crystal  symmetry  case  theory  remark  result
second intermediate in the aqueous oxidation of the Si-Si bond of Si(OH)3-Si(SiH3)3 (a cluster model of silicon) by peracetic acid  -  3 further explicit waters, etchant at 1 mol/L, multistep oxidation; at this point: adduct  ωB97M-V/SMD//B3LYP-D4  -  WBI of the Si–Si bond to the leaving group 0.82; IAO-derived charge of the silicon center 1.54 e; leaving-silicon IAO charge -0.26 e
single Zr adatom at an A step (with a square microfacet) of Co(0001)  -  -  transition-state theory on RPBE  the same calculation in r2SCAN+rVV10 missed its lab check on barriers; only a scale, as the barrier is under 3 kT  intralayer hop rate per path on the terrace, 400 °C 1.2e+11 s⁻¹
clean rutile SnO2(110) surface  -  reaction Sn* + SiBr4(g) → [1 Si in Sn's place]* + SnBr4(g) at a top Sn atom (originally bonded to 5 O), 1.29 nm² slab cell  rev-vdW-DF2//r²SCAN+rVV10  not checked against measurements; sensitive to the slab's thickness  ΔE of the conversion reaction -1.75 eV
a C dangling bond (backed by three Si, a C adatom over a second-layer C) with added SH near the interface of SiO2 on the polar faces of 4H-SiC  -  0.4 Å into the amorphous SiO2 from interface 1, the Si face, (0001), of 4H-SiC against SiO2  HISS  one site in one model; the site was built around H, so may be tight; a lower structure may be missing; the passivant also bonds to other atoms; the defect moves or rebonds away from this site; not checked against measurements  passivation reaction energy (negative if exothermic) exchanging atoms with orthorhombic S8 and H2 molecules (Fermi level at mid-gap of 4H-SiC) -0.69 eV; passivation energy using H2S, liberating 1/2 H2, negative when exothermic, with EF at gap centre of 4H-SiC -0.19 eV
fluorosilicate glass (SiOF) with 7% F (modelled as Si36F8O68)  -  reaction Si-O + HBr → Si-Br + H-O of one molecule with one Si-O bond, at one 1.63 Å bond picked for a low product, with the attacked Si bonded to 4 O, and the leaving O to 2 Si at an angle of 128° to the bond  PBE0-D3(BJ) on r²SCAN+rVV10 geometries  not checked against measurements; the glass is a bond-switching model  ΔE(free molecule + empty glass → pre-reaction complex) 0.17 eV
gas-phase oxidative addition of CH4 to Ru(CH2CHCH2)2 to form RuH(CH2CHCH2)2(CH3)  -  -  CCSD(T)//ωB97X-D3(BJ)  the same calculation in ωB97M-V missed its lab check on activation energies; its basis overbinds saddles with such heavy atoms, so the barrier is probably too low  TS enthalpy at 298 K relative to separated reactants (singlet pathway, step 2 of 2) 10.7 kJ mol⁻¹
monoclinic Ga2O3  -  Hf_{Ga}-Vac_{O}, on a 6-coordinated Ga (⟨Ga–O⟩ = 2.00 Å) and a 4-coordinated O (⟨O–Ga⟩ = 2.01 Å), M = 1 μB (q = +2) and 0 μB (q = +1), metastable structure at q = +2, +1  DD-r²SCAN  one charge is never the lowest (negative U); the pair isn't bound at some charges; the host also self-traps holes; such values missed their lab check  vertical transition energy for radiative hole capture, initial charge state +1 1.78 eV; Franck-Condon photoionization energy for hole release from charge +2 4.38 eV
a-GaZnO (Ga:Zn = 1:2)  -  O atom (neighbours Zn at 1.81 Å (which has 3 O), Ga at 1.86 Å (4 O), Zn at 1.99 Å (4 O); 2.44 Å from the defect) at an O vacancy (charge +2; the missing O was bonded to 1 Ga and 3 Zn; nearest metals Ga at 2.1 Å, Zn at 2.4 Å, Zn at 2.4 Å, Zn at 2.6 Å and Zn at 3.3 Å), broadened by 1 eV, energy scale aligned to the experimental peak of ZnO  r²SCAN with half a core hole  such values missed their lab check; a learned potential made the glass; includes a lasting rearrangement of the glass  oxygen K-edge photoabsorption onset (defined by σ reaching 0.25 Mb) 531.52 eV; spectral centroid Ec of the oxygen K-edge absorption in the range 528 to 548 eV 538.91 eV; energy of the 1st of 3 peaks in the oxygen K-edge X-ray absorption spectrum 536.7 eV; position of the 2nd of 3 oxygen K-edge absorption peaks 544.1 eV; oxygen K-edge NEXAFS peak position (3rd peak out of 3) 546.4 eV
YAG (Y3Al5O12)  -  Cu_{Y}  DD-RSH-CAM  this method missed its lab check on levels  ZPL (e⁻ capture at q = 0) 5.47 eV; lattice relaxation energy for electron capture by the 0 charge state 1.58 eV; average vibrational quantum for electron capture by a centre of charge 0 68 meV; S (Huang–Rhys, lower bound) for e⁻ capture at q = 0 23.4; classical NMP barrier (e⁻ capture, initial charge state 0) 2.39 eV; PL band maximum ħω_max for radiative capture of a CBM electron in charge state 0 3.89 eV
gas-phase oxidative addition of PH3 to Rh(CH2CHCH2)(CO)2 to form RhH(CH2CHCH2)(PH2)(CO)2  -  -  transition-state theory with Eckart tunneling on ωB97M-V//ωB97X-D3(BJ)  this method missed its lab check on rates; part of the path wasn't followed, so the barrier may be higher; may be far slower at low pressure  log10 rate constant (cm3 molecule-1 s-1, 100 °C, high-P limit) -19.8; log10 rate constant (cm3 molecule-1 s-1, 200 °C, high-P limit) -18.5; log10 rate constant (cm3 molecule-1 s-1, 300 °C, high-P limit) -17.6; log10 rate constant (cm3 molecule-1 s-1, 400 °C, high-P limit) -16.9
the aqueous cleavage of the Ge-O bond of Ge(OH)3-OSiH3 (a cluster model of SiGe's oxide) by HF  -  1 further explicit water, etchant at 1 mol/L, associative path  LC-ωPBE-D3(BJ)/SMD//B3LYP-D4  this method missed its lab check; the change with temperature is unreliable  base-10 logarithm of the per-bond Eyring rate in s⁻¹ at 80 °C and an etchant concentration of 1 mol L⁻¹ 3.9
Al0.75Sc0.25N in the zinc blende structure with hafnium occupying 2.08% of the cation sites and carbon 2.08% of the anion sites  -  no applied stress, one SQS realization with cell contents Al35Sc12HfCN47  DFT-LDA  not checked against measurements  a 4.473 Å
monoclinic ZrO2  P21/c  Mg on Zr's site next to N on O's site, charge 0, spin 1/2, on the O site with 3 Zr at a mean 2.09 Å, about C1 symmetry, nucleus: N with 1 O at 1.37 Å, 2 Zr at 2.24 to 2.26 Å and 1 Mg at 2.39 Å, part of the defect and with the most spin  r²SCAN on HSE06 geometries  -  CQ(¹⁴N) -6.49 MHz; site spin magnetisation (Voronoi-cell integration) 0.693 electrons
Ge_Mg-doped MgZnO2 (Pmc2_1, 3.12% of Mg sites, 6.6×10^20 cm^-3)  -  ordered-alloy model without spin-orbit coupling, periodic arrangement of neutral dopant atoms, undoped bulk r2SCAN cell dimensions  LAK on r²SCAN geometries  not checked against measurements; one dopant per cell can't show mixed charge states  number of free carriers per dopant atom in the host bands 0.00
hexagonal La2O3  -  Si_{La}-H_{i}, charge +2, C1 but nearly Cs symmetry, local vibrational mode: the 6th highest of 7  r2SCAN meta-GGA  may depend on the cell's size and k-points  highest single-atom kinetic energy fraction of the mode among 3 O neighbors at 1.65 Å from the defect Si atom 0.30; mode kinetic energy fraction on O at 1.65 Å from the defect Si atom (2nd highest value among 3 such neighbors) 0.25; fraction of the mode's kinetic energy on an O atom 1.65 Å from the defect's Si (3rd largest fraction among 3 such atoms) 0.22; fractional contribution of the defect's silicon atom to the kinetic energy of the mode 0.20
ZrB2  P6/mmm  K_{Zr}  optB86b-vdW on r²SCAN geometries  not checked against measurements; may not be converged with the cell's size  K impurity formation energy, referenced to bulk K and bulk Zr 7.01 eV
adsorbate-free Ir (111) facet  -  I atom (bonded to Ti, and to Ir of the surface) of intact adsorbed TiI4, coverage = 0.98/nm2  r²SCAN ΔSCF on r²SCAN+rVV10 geometries  not checked against measurements; partly dissociated, with a bond stretched by over 18%; at best metastable, as a reacted form is lower  core-level I 3d5/2 binding-energy shift (relative to I bonded to Ti in gaseous titanium tetraiodide, after adding the adsorbate-free surface's work function) -1.14 eV; initial-state part of the I 3d5/2 shift (relative to I bonded to Ti in gaseous titanium tetraiodide, after adding the adsorbate-free surface's work function) 1.08 eV; final-state (screening) part of the I 3d5/2 shift (relative to I bonded to Ti in gaseous titanium tetraiodide, after adding the adsorbate-free surface's work function) -2.22 eV
OH-terminated amorphous InGaZnO4 (6.9 OH nm⁻²)  -  band of the rock of CH3 bonded to C (mixed with the skeletal bend at Al bonded to C and three O; the 4th highest in wavenumber of 4 such; one mode per cell) at the reacting site before the step O-AlMe(OiPr)* + H2O → O-Al(OH)(OiPr)* + CH4 (earlier: AlMe2(OiPr) monomer binds at O-H and loses Me as CH4), 1.2 nm² per periodic cell  r²SCAN+rVV10  not checked against measurements; one small patch, and a learned potential made the glass  infrared intensity per cell for polarization perpendicular to the surface 2.5 km/mol
the gas-phase dissociative ionization e⁻ + Mo(CO)5(SMe2) → Mo(CO)4(SMe2)⁺ + CO + 2 e⁻  -  -  r²SCAN-D4//ωB97X-D3(BJ)  not checked against measurements  thermochemical threshold Eth(0 K) 9.08 eV
reaction Ru(C2H5)Cp(CO)2* → Ru(C2H5)Cp(CO)* + CO* on Ru(10-15) precovered with 11.8 H per nm²  -  slab cell with a surface area of 1.69 nm²  optB88-vdW//rev-vdW-DF2  the same calculation in rev-vdW-DF2 missed its lab check on clean surfaces' barriers; the saddle has no imaginary mode on a rigid slab  reaction barrier measured from the adsorbed reactant 0.24 eV; saddle-point energy with respect to the gaseous reactant -1.65 eV
AlN(10-10), with one F on each top Al and one H on each top N  -  recoil ejection of F from the surface, kick along the outward normal to the F atom, which has 1 F-Al bond to the surface and is outermost, 0.93 nm² cell at 0 K, one trajectory after a recoil of 7.99 eV  r²SCAN molecular dynamics  -  height gained by the fluorine atom after 6.2 fs 0.54 Å; height gained by the fluorine atom after 13.44 fs 1.07 Å; height gained by the fluorine atom after 20.64 fs 1.50 Å; height gained by the fluorine atom after 31.14 fs 2.02 Å; height gained by the fluorine atom after 44.64 fs 2.54 Å; height gained by the fluorine atom after 59.64 fs 3.04 Å
amorphous In-Ga oxide (In:Ga = 1:1)  -  In atom (bonded to 6 O; 3.88 Å from the defect) at an O vacancy (charge 0; the missing O was bonded to 3 In and 1 Ga; nearest metals In at 1.6 Å, In at 2.0 Å, Ga at 2.4 Å, In at 2.4 Å and In at 3.7 Å)  LAK on r²SCAN geometries  such values missed their lab check, which had only other elements; a learned potential made the glass  ¹¹⁵In NMR quadrupolar coupling parameter C_Q -76 MHz
clean TiN(100) after replacing N with 3 Cl at 2.8 nm⁻²  -  recoil ejection of N from the surface, outward normal impulse on the nitrogen atom, bound to the surface via 4 titanium neighbors and recessed 2.65 Å from the highest atom, 0.71 nm² simulation cell at 0 K  r²SCAN molecular dynamics  not checked against measurements  outward kinetic energy of escaped nitrogen (estimated, 11.79 eV recoil) 0.98 eV
rhombohedral LaAlO3  R-3c  Sn on Al's site, in its lowest form at each charge  r2SCAN meta-GGA  rough, as the host's stress is far from linear; not checked against measurements  lowest diagonal component of the elastic dipole tensor in its principal axes, for charge state -1 and a Fermi level at the valence band edge (positive if it swells the crystal) 14.0 eV; second-largest principal value of the elastic dipole tensor Pij at q = -1 with the Fermi level at the valence band edge (positive sign for expansion) 25.8 eV; largest principal elastic dipole component, q = -1, Fermi level referenced to and set at the VBM (positive sign for lattice dilation) 47.0 eV